Calculated properties

At the r2SCAN on HSE06 geometries level, In on Hf's site next to Ta on Hf's site in monoclinic HfO2 (P21/c) (charge +1, spin 1/2, about C1 symmetry, nucleus: O with 1 Ta at 2.03 Å, 1 Hf at 2.04 Å and 1 In at 2.11 Å, 2.81 Å from the atom with the most spin) (remark: in a test radical the isotropic part was over 25% off the all-electron value) shows an a_iso(¹⁷O) of -4.63 MHz and an axial component of the ¹⁷O hyperfine tensor, (A∥ − A_iso)/2 of -4.77 MHz.